r²SCAN run on Cu2AlBSe4 (I-4) finished: enthalpy of formation = -0.46 eV/atom